Calculated properties

r2SCAN+rVV10 run on Si(100)-(2×1):H with one H on each dimer atom, etch step (*Si)2(*SiH)SiH + HBr(g) → (*Si)2SiHBr + *SiH2 (HBr breaking the Si-Si dimer bond), surface unit cell of 1.18 nm² (remark: not checked against measurements) finished: adsorption energy before reaction (negative if bound) = -0.14 eV, ΔE_rxn (separated reactants → product) = -0.97 eV
rev-vdW-DF2//r2SCAN+rVV10 run on amorphous SiO2 with 1.4 free OH per nm², etch step (*O)SiF3 + HF(g) → *OH + SiF4(g) (HF breaking the last Si-O back bond, with a neighbouring group of the surface as the proton's relay; once the site has reacted with 2 HF), at the Si that starts bonded to F at 1.56, F at 1.57, F at 1.58 and O at 1.59 Å, whose 1.59 Å bond breaks, 1.45 nm² cell (remark: not checked against measurements; one patch of a glass that a learned potential made; one site of one small amorphous model; the surface is metastable, as it has a lower form) finished: reactant adsorption energy (negative if bound) = -0.43 eV, reaction energy from separated reactants to separated products = -0.03 eV, ΔEr for the most favorable site identified (isolated reactants → isolated products) = -0.15 eV, adsorbed product complex energy with respect to the isolated reactants = -0.26 eV, E_des of the gaseous product = 0.23 eV